Compound & Space group & System & Functional & Remark & Result \\
\hline
zinc-blende cadmium sulphide & - & tin substitutional on sulfur (Sn$_{\mathrm{S}}$) & DD-RSH-CAM & a further charge may be stable & max. stable charge state q 4 e; lowest stable charge state -1 e \\
parkerite-type Ni$_{3}$Bi$_{2}$Se$_{2}$ & - & r2SCAN-relaxed structure, c < b < a & r2SCAN & - & ρλ (constant λ, from direction-averaged σ) 22.6 ×10⁻¹⁶ Ω m² \\
V_O in a-In-Ga-Zn-O (In:Ga:Zn = 1:3:2) & - & Δμ = 0 relative to ½O$_{2}$, E$_{F}$ = CBM, sample 4 with 168 atoms & DD-PBE0 & a learned potential made the glass; not checked against measurements; corrected for the glass's own relaxation & combined formation (lowest) and long-range migration energy, E$_{f}$ + E$_{b}$, in the +2 charge state 5.18 eV \\
the reaction Ni(CH3C(O)CHC(CH2)O)* → Ni* + CH3C(O)CHC(CH2)O* on Ni/Si-terminated NiSi(111) & - & - & harmonic transition-state theory on rev-vdW-DF2 & this method missed its lab check on barriers & log10 k$_{fwd}$ (s⁻¹) at 200 °C 4.6; log10 k$_{fwd}$ (s⁻¹) at 300 °C 6.0; log10 k$_{fwd}$ (s⁻¹) at 400 °C 7.0; log10 of the site-normalized backward rate constant in s⁻¹ at unit coverages, 300 °C 2.3 \\
Cl-transfer step from adsorbed WOCl$_{4}$ to the W(110) surface, WOCl$_{4}$* → WOCl$_{3}$* + Cl* & - & - & optB88-vdW//rev-vdW-DF2 & this method puts whole depositions too far uphill & reaction energy with each species adsorbed separately -1.22 eV \\
a-InGaZnO$_{4}$ & - & hydroxyl's O at interstitial H (charge +1) & r2SCAN & such values missed their lab check; a learned potential made the glass; some sites aren't minima in HSE06; some sites include a lasting rearrangement of the glass & ¹⁷O C_Q magnitude (mean of the 11 sites with 1 In and 2 Zn neighbors) 5.10 MHz \\
Si dangling bond with mixed back-bonding (two O, one Si) near SiO$_{2}$-covered Si(110) & - & 1.4 Å into the amorphous SiO2 from interface 1, total charge 0, reaction: Si-H + H2O → Si-OH + H2 & r²SCAN + harmonic transition-state theory & one path at one site in one model; only H's modes are counted; no tunnelling; not checked against measurements & k$_{f}$,H/k$_{f}$,D at 125 °C 4.5; k$_{f}$,H/k$_{f}$,D at 400 °C 2.6 \\
gas-phase protolysis WH2Cp2 + HCl → WHCp2Cl + H2 & - & - & PW6B95-D3(BJ)//ωB97X-D3(BJ) & the same calculation in ωB97M-V missed its lab check on transition metals' reaction enthalpies & Δ$_{r}$H(298 K) -59.5 kJ mol⁻¹ \\
cubic iridium & Fm$\bar{3}$m & freestanding 3.08-nm-thick (100)-oriented thin film, thickness 16 ML, temperature 300 K, current direction [001] & PBEsol on rescaled r²SCAN geometries & not checked against measurements & G$_{ball}$/W (ΔE$_{F}$ = -0.2 eV) 66.5 G₀/nm; G$_{ball}$/W (ΔE$_{F}$ = -0.1 eV) 68.1 G₀/nm; G$_{ball}$/W (ΔE$_{F}$ = +0.1 eV) 70.6 G₀/nm; G$_{ball}$/W (ΔE$_{F}$ = +0.2 eV) 70.0 G₀/nm \\
the gas-phase reaction GeMe3(hfac) → GeMe3 + hfac & - & hfac: hexafluoroacetylacetonato & a collision-limit estimate on ωB97M(2)//PBE0-D3(BJ) & not checked against measurements & common logarithm of an upper bound on the high-pressure-limit rate constant in s⁻¹ at 200 °C -21.3; common logarithm of an upper bound on the high-pressure-limit rate constant in s⁻¹ at 300 °C -14.0; common logarithm of an upper bound on the high-pressure-limit rate constant in s⁻¹ at 400 °C -8.9 \\
2H-tungsten diselenide & - & gold in an interstitial position (Au$_{\mathrm{i}}$) & G0W0 from r²SCAN + r²SCAN+rVV10 relaxation energies & a lower state may be missing; spin-orbit coupling matters here, and is left out; less sure for a partly filled d or f shell; a charge may not be stable; not converged with the cell's size; not checked against measurements & (+/0) donor level above the valence band 1.11 eV; (0/-) acceptor level above the valence band 1.27 eV \\
D019 MoRh$_{3}$ & P6$_{3}$/mmc & - & RPBE & not checked against measurements & G/A (ballistic) across (0001) 0.828 ×10¹⁵ S/m²; G/A (ballistic) across (10$\bar{1}$0) 0.735 ×10¹⁵ S/m²; G/A (ballistic) across (11$\bar{2}$0) 0.740 ×10¹⁵ S/m²; G/A (ballistic) across (10$\bar{1}$1) 0.858 ×10¹⁵ S/m²; average Sharvin conductance per unit area over all plane orientations 0.813 ×10¹⁵ S/m² \\
restructured model of amorphous Si$_{3}$N$_{4}$ containing NH$_{2}$ and NH & - & recoil ejection of Si(NH2) from the surface, COM kick to Si(NH$_{2}$) along the outward normal, E$_{recoil}$ = 15.18 eV, 3 Si-N bonds to slab, group's Si at depth 2.25 Å from topmost atom, A$_{cell}$ = 1.16 nm², T = 0 K, one run & r²SCAN molecular dynamics & a learned potential made the glass & ΔE$_{pot}$ at 6.63 fs 2.58 eV; ΔE$_{pot}$ at 14.79 fs 6.71 eV; ΔE$_{pot}$ at 24.56 fs 9.64 eV; ΔE$_{pot}$ at 43.01 fs 11.04 eV; ΔE$_{pot}$ at 70.24 fs 11.38 eV; ΔE$_{pot}$ at 97.23 fs 11.94 eV \\
Pca2₁ ZrO$_{2}$ with 9.38% Ti on the cation sites & - & zero stress, single Zr$_{29}$Ti$_{3}$O$_{64}$ SQS, single domain, axis 1 ∥ long axis, axis 3 ∥ P (fluorite reference) & LDA & not checked against measurements & elastic constant C$_{11}$ 333 GPa; elastic constant C$_{22}$ 375 GPa; elastic constant C$_{33}$ 355 GPa; elastic constant C$_{23}$ 114 GPa; elastic constant C$_{13}$ 88 GPa; elastic constant C$_{12}$ 128 GPa \\
ferroelectric LN & - & titanium substitutional on lithium (Ti$_{\mathrm{Li}}$) & HSE06 & may be too deep; less sure for a partly filled d or f shell; a charge may not be stable; the host's gap is unsure; a less sure level; this method missed its lab check & (+/0) donor level above the valence band 4.67 eV; (+/0) donor level below the conduction band 0.56 eV \\
sinoite (disilicon dinitride oxide) & - & phosphorus substitutional on silicon (P$_{\mathrm{Si}}$), charge +1, atom: O with 1 P at 1.56 Å and 1 Si at 1.69 Å, 1.6 Å from the defect & r²SCAN ΔSCF & such values missed their lab check & O 1s core-level shift relative to the perfect crystal 1.75 eV; initial-state component of the oxygen 1s XPS chemical shift, referenced to the defect-free host 1.84 eV; final-state term of the O 1s CLS (referenced to the defect-free bulk) -0.09 eV \\
H-passivated AlN(0001) & - & reaction SiH4(g) + H* → SiH3* + H2(g) (exchange with a surface group; the molecule's H atom bonds to the surface group's H atom, and the rest of the molecule stays on the surface) at a surface Al atom, 0.75 ML H coverage, 1.00 nm² surface cell & ωB97M-V//r²SCAN+rVV10 & not checked against measurements & activation energy from the adsorbed state 1.48 eV; ΔE$_{TS}$ with reactants at infinite separation as reference 0.52 eV; ΔE‡_rev (adsorbed products) 1.29 eV \\
gas-phase ion-pair formation e⁻ + InMe2F → InMeF⁺ + CH3⁻ + e⁻ & - & - & PBE0-D3(BJ)//ωB97X-D3(BJ) & not checked against measurements & 0 K thermochemical limit for the reaction 9.81 eV \\
MoCl2 & Cmce & - & RPBE//rev-vdW-DF2 & not checked against measurements & Gibbs free energy of formation at 200 °C from solid Mo and Cl$_{2}$ gas at 1 bar (harmonic approximation) -0.619 eV per atom; Gibbs free energy of formation at 300 °C from solid Mo and Cl$_{2}$ gas at 1 bar (harmonic approximation) -0.564 eV per atom; Gibbs free energy of formation at 400 °C from solid Mo and Cl$_{2}$ gas at 1 bar (harmonic approximation) -0.510 eV per atom \\
Al$_{2}$O$_{3}$ on InGaZn$_{4}$O$_{7}$ (both amorphous) & - & Zn atom (bonded to 3 O at 1.86 to 1.93 Å; 3.3 Å from the defect's centre; 1.6 Å into the amorphous InGaZn4O7 from the interface) at an O vacancy with 2 N in place of 2 O beside it (charge 0; 1.3 Å into the amorphous Al2O3 from the interface) in a stack & PBEsol ΔSCF on HSE06 geometries & atoms' shifts narrowly missed their lab check; one small model of the interface; includes a wider rearrangement of the stack; atoms move off their sites & ΔBE(Zn 2p) vs. the interior mean of defect-free amorphous InGaZn$_{4}$O$_{7}$ 0.58 eV; Zn 2p core-level shift in the initial-state approximation, relative to the average for atoms inside the amorphous InGaZn$_{4}$O$_{7}$ in the absence of the defect 0.75 eV; Zn 2p binding energy shift arising from final-state effects, relative to the average line inside the amorphous InGaZn$_{4}$O$_{7}$ in the absence of the defect -0.17 eV \\
a-Ta$_{2}$O$_{5}$ with an OH site density of 4.7 sites/nm² & - & Mo(C6H6)2 adsorbed, 1.27 nm² supercell, gas pressure 10 Pa & transition-state theory on optB88-vdW//r²SCAN+rVV10 & not checked against measurements; a structure isn't fully relaxed; one patch of a glass that a learned potential made; the slab has a lower form & common logarithm of the fraction of sites occupied by the intact molecule at equilibrium at 250 °C, disregarding reactions -1.5 \\
SiH$_{2}$_ad → SiH_ad + H_ad on δ-Ni$_{2}$Si (100) (Ni-terminated, axes b < a < c) & - & - & harmonic transition-state theory on rev-vdW-DF2 & this method missed its lab check on barriers; the surface itself rearranges & log10 k$_{fwd}$ (s⁻¹) at 200 °C 10.3; log10 k$_{fwd}$ (s⁻¹) at 300 °C 10.8; log10 k$_{fwd}$ (s⁻¹) at 400 °C 11.2; log10 of the site-normalized backward rate constant in s⁻¹ at unit coverages, 300 °C 10.8 \\
a-Ga$_{2}$O$_{3}$ & - & O atom (bonded to 3 Ga; 3.83 Å from the defect) at an O vacancy (charge +2; the missing O was bonded to 3 Ga; nearest metals Ga at 2.6 Å, Ga at 2.8 Å, Ga at 2.8 Å, Ga at 3.0 Å and Ga at 3.2 Å) & LAK on r²SCAN geometries & such values missed their lab check; a learned potential made the glass & nuclear quadrupole coupling constant C_Q of ¹⁷O 5.17 MHz \\
L10 PdZn & P4/mmm & - & LAK & not checked against measurements & G/A (ballistic) across (001) 0.916 ×10¹⁵ S/m²; G/A (ballistic) across (100) 0.631 ×10¹⁵ S/m²; G/A (ballistic) across (110) 0.540 ×10¹⁵ S/m²; G/A (ballistic) across (101) 0.701 ×10¹⁵ S/m²; G/A (ballistic) across (111) 0.666 ×10¹⁵ S/m²; average Sharvin conductance per unit area over all plane orientations 0.688 ×10¹⁵ S/m² \\